r2SCAN+SOC gives a Sc_Zr center in Cs2Cu2ZrTe4 [C222] (1/4 substitution) (remark: doubtful: it includes the strain energy of another functional's geometry) a ΔE_sub of 0.25 eV. HSE06 hybrid DFT predicts that an Al_In center (12-fold site) in Sc3Rh2In4 [P-6] (1/12 substitution) has a ΔE_sub of -0.38 eV. DFT (PBEsol) predicts that a K_Sr center in CsSrF3 [Pm-3m] (1/8 substitution) has a ΔE_sub of 6.85 eV. HSE06 hybrid DFT predicts that a Sb_Si center (next to 5 Si, 4 Ta and 1 W) in TaWSi4 [C2/m] (1/24 substitution) has a ΔE_sub of 1.61 eV. MACE-MPA-0 (machine-learned potential) predicts that As substituting for Bi (site 1 of 2) in KNaMg2Bi2 [P4mm] (1 in 8) has a ΔE_sub of -0.47 eV. MACE-MPA-0 (machine-learned potential) gives Bi substituting for Ga in hexagonal GaTe [P63/mmc] (1 in 16) (remark: doubtful: it includes the strain energy of another functional's geometry) a ΔE_sub of 1.46 eV. PET-OMat-S (machine-learned potential) predicts that a Se_Bi center in rhombohedral Bi2Te3 (1/14 substitution) (remark: doubtful: it includes the strain energy of another functional's geometry) has a ΔE_sub of 1.46 eV. DFT (PBEsol) predicts that Mn substituting for Ge in Cu2GeS3 [Imm2] (1 in 5) has a ΔE_sub of -0.32 eV. HSE06 hybrid DFT gives a Cl_B center in TaAlB [C2/c] (1/10 substitution) (remark: doubtful: it includes the strain energy of another functional's geometry) a ΔE_sub of 6.47 eV. r2SCAN meta-GGA gives a Ga_Ni center in Ba3NiO4 [R-3c] (1/4 substitution) a ΔE_sub of -0.97 eV. r2SCAN meta-GGA gives a Sb_Te center (site 1 of 3) in WMoSTe3 [Cm] (1/12 substitution) (remark: doubtful: it includes the strain energy of another functional's geometry) a ΔE_sub of 1.21 eV. DFT (PBEsol) predicts that an Ag_Ir center (11-fold site) in Mg2Ta2Ir3 [R-3m] (1/12 substitution) has a ΔE_sub of 2.32 eV. r2SCAN meta-GGA gives W substituting for Hf in HfTe5 [Cmcm] (1 in 6) (remark: doubtful: it includes the strain energy of another functional's geometry) a ΔE_sub of 3.83 eV. rev-vdW-DF2 predicts that an Al_Zn center (site 3 of 3) in Hg2Zn3S5 [Cm] (1/9 substitution) (remark: doubtful: it includes the strain energy of another functional's geometry) has a ΔE_sub of -0.22 eV. rev-vdW-DF2 gives an Al_In center (12-fold site) in Ca3In4Ge2 [P31m] (1/12 substitution) (remark: doubtful: it includes the strain energy of another functional's geometry) a ΔE_sub of 0.07 eV. r2SCAN meta-GGA gives an In_Sn center (6-fold site) in Sn4SbP2 [R-3m] (1/16 substitution) a ΔE_sub of -0.24 eV.